Simulation summary

[DFT (PBE)] InAlO3 (space group R3c, rhombohedral), (11-20)-oriented surface, 10.4 Å thick layer: mean distance to the nearest neighbour = 1.924 Å, distance between the film's outermost nuclei = 9.673 Å, shortest distance between two atoms = 1.809 Å
[PBE+D3(BJ)] InP (space group P4/nmm), sheet, 1 layer: mean distance to the nearest neighbour = 2.676 Å, height between the outermost atoms = 3.136 Å, lattice constant a = 4.338 Å
[DFT (PBEsol)] Sr2CN2Cl2 (space group C2/m, monoclinic), (100)-oriented surface, 4.8 Å thick layer: mean distance to the nearest neighbour = 2.004 Å, distance between the film's outermost nuclei = 3.219 Å, shortest distance between two atoms = 1.235 Å
[DFT (PBE)] Pb2ZrTiO6 (space group Amm2), (010) surface, 16.1 Å film: mean distance to the nearest neighbour = 2.031 Å, distance between the film's outermost nuclei = 15.59 Å, shortest distance between two atoms = 1.739 Å
[DFT (PBEsol)] GeSiO4 (space group I41md, tetragonal), (110)-oriented surface, 8.6 Å thick layer: mean distance to the nearest neighbour = 1.768 Å, distance between the film's outermost nuclei = 8.365 Å, shortest distance between two atoms = 1.704 Å
[DFT-LDA] HfTaC2 (space group R-3m), (11-20) surface, 7.9 Å film: mean distance to the nearest neighbour = 2.150 Å, distance between the film's outermost nuclei = 6.273 Å, shortest distance between two atoms = 2.063 Å
[DFT (PBEsol)] TiW6 (space group C2/m), (110) surface, 13.0 Å film: mean distance to the nearest neighbour = 2.639 Å, distance between the film's outermost nuclei = 12.02 Å, shortest distance between two atoms = 2.514 Å
[DFT (PBEsol)] BiAs (space group R3m, rhombohedral), (11-20)-oriented surface, 8.4 Å thick layer: mean distance to the nearest neighbour = 2.787 Å, distance between the film's outermost nuclei = 6.495 Å, shortest distance between two atoms = 2.778 Å